DFT results

Crystal; Method; Electron barrier [eV]
Cr(110) on Sc2O3(110) (bixbyite structure); r2SCAN+rVV10 with HSE06 band edges; 1.41